Within PET-OMat-S (machine-learned potential), the point defect La_{Ca} (8-fold site) in Ca3RhZn3 (#2) (substitution level 1/12) is found to have a ΔE_sub of -0.39 eV.
The point defect Vac_{N}^{×} (next to 3 Al and 1 Ga) in GaAl6BN8 (#216) (32-atom supercell, referenced to the pure elements) was studied in MACE-MPA-0 (machine-learned potential), where its E_f equals 4.10 eV.
CsNa2TaS4 (I-42m) was studied in MACE-MPA-0 (machine-learned potential), where its cell volume per atom equals 30.7 Å3/atom.
Within N12, the point defect Si_{Al} in BaCuZnAl (#160) (substitution level 1/8) (remark: doubtful: it includes the strain energy of another functional's geometry) is found to have a ΔE_sub of -0.18 eV.
Rb2CuAuI6 (#139) was studied in HSE06, where its ΔEf equals -0.84 eV/atom.
Tb3Y2Ru2O12 (#12) was studied in SevenNet-l3i5 (machine-learned potential), where its incompressibility equals 158 GPa.
The point defect Vac_{Si}^{×} (9-fold site) in MgRh6Si4 (#187) (33-atom supercell, referenced to the pure elements) was studied in optB86b-vdW (remark: doubtful: it includes the strain energy of another functional's geometry), where its E_f equals 4.67 eV.
The (110) surface of Sr2RuH6 (#225) (5.3 Å thick film) was studied in LDA, where its γ_surf equals 0.86 J m⁻².
Hf2NbSe2Te4 (#156) was studied in r2SCAN+D3(BJ), where its length of lattice vector a equals 3.789 Å and its cell length c equals 19.87 Å.
Within v2-sregTM, the (110) surface of MgZr2Rh (P4mm) (9.1 Å film) is found to have a theoretical band gap Eg of 0.00 eV.
Ti3S5Te (P31m) was studied in r2SCAN+D3(BJ), where its length of lattice vector a equals 5.989 Å, its cell length c equals 6.005 Å, its mass density equals 3.841 g/cc, its avg. NN distance rNN equals 2.439 Å and its average distance from S to its 3 nearest neighbors equals 2.418 Å.
The (001) surface of PoSe3 (#229) (8.8 Å thick film) was studied in PBEsol, where its average DOS within approximately ±0.2 eV of the Fermi level equals 0.702 states/eV per atom.